Zr2CS in R-3m, spin-orbit: if heavy; anisotropic Eliashberg theory in r²SCAN; T$_c$ (anisotropic Eliashberg, r2SCAN, any SOC correction included) 0.3 K
Sc4ZrN4 in R-3m, spin-orbit: if heavy; anisotropic Eliashberg theory in r²SCAN; T$_c$ (anisotropic Eliashberg, r2SCAN, any SOC correction included) 1.3 K